Calculated properties

formula	symmetry	system	experimental value	theory	result
Ti6ZnN4	Cmcm	-	-	r²SCAN	magnetic moment 0.0 μB/atom
ZnTiN2	P3m1	-	-	HSE06	computed band gap 2.1 eV
TiGaSbO6	Imm2	-	-	r²SCAN+rVV10	computed least direct gap 2.09 eV
CuAgCaCl4	Pnma	-	-	r²SCAN	formation energy -1.5 eV/atom
BaB6	Pm-3m	-	formation enthalpy = -79.6 kcal/mol (298 K)	r²SCAN	formation energy -0.5 eV/atom
W2SrO7	P1	-	-	r²SCAN	density 6.57 g/cm³; energy above competing phases 39 meV/atom; cohesive energy 6.38 eV/atom; states at Fermi level 0.08 per eV per atom
Zn3GeO4	P212121	-	-	r²SCAN	computed least direct gap 2.05 eV
ZrMgN2(10-14) surface	R-3m	-	-	r²SCAN	ionization potential 4.2 eV
NiLa2N3	Immm	-	-	r²SCAN	formation energy -1.0 eV/atom
TiCa3N3	Cmcm	u: 6.5, double counting: fixed, bands: pbesol, kelvin: 600	-	PBEsol+DMFT at 600 K with U = 6.5 eV and a fixed double counting, paramagnetic	paramagnet's gap by DMFT 0.0 eV; mass enhancement by DMFT 1.62; electronic heat capacity coefficient γ by DMFT, per formula unit 5.3 mJ/(mol K²); paramagnet's largest lasting local moment along one axis by DMFT 0.32 μB; largest instantaneous local moment along one axis by DMFT 1.51 μB
GaZrAg2	I4/mmm	-	-	r²SCAN	magnetic moment 0.0 μB/atom
MoAl2O6	P42/mnm	no spin	-	r²SCAN	volume 10 Å³/atom